an isolated pair of neutral Si and Pd atoms, lowest electronic state found, head-on collision, by centre-of-mass energy
functional: scalar-relativistic ωB97M-V
remark: not checked against measurements
apsis of the collision at 1000 eV: 0.531 angstrom
apsis of the collision at 3000 eV: 0.3611 angstrom

InP (F-43m), perfect screw dislocation, Burgers vector 1/2⟨110⟩, line along ⟨110⟩, core structure: shuffle set, in the middle of a six-membered ring, dipole array with cores 20 Å apart
functional: HSE06 on r2SCAN geometries
remark: this method missed its lab check
highest occupied level relative to the bulk VBM (bulk band gap 1.36 eV): 0.16 eV
lowest unoccupied level relative to the bulk VBM (bulk band gap 1.36 eV): 1.15 eV

C on S's site beside a vacancy of S across the layer in free-standing monolayer 2H-WS2
functional: HSE06 hybrid DFT
remark: not checked against measurements
formation energy when neutral (from graphite and α-S): 5.74 eV

the gas-phase dissociation c-C5HF7⁻ → C5F7 (SMILES FC1=[C]C(F)(F)C(F)(F)C1(F)F) + H⁻, parent molecule: 1,3,3,4,4,5,5-heptafluorocyclopentene
functional: ωB97M-V//ωB97X-D3(BJ)
remark: not checked against measurements
D(0 K): 4.97 eV